Calculated properties

At the derived from r2SCAN, and from the RPA on the lowest face (on RPBE's orbitals, with r2SCAN's relaxation) level, LuAg2 [I4/mmm] shows a Gb/γ$_s$ with b the interatomic spacing and γ$_s$ from the RPA of 8.1.
At the derived from r2SCAN, and from the RPA on the lowest face (on RPBE's orbitals, with r2SCAN's relaxation) level, Ta$_4$Ni$_3$ [P6/mmm, No. 191] shows a Gb/γ$_s$ with b the interatomic spacing and γ$_s$ from the RPA of 12.1.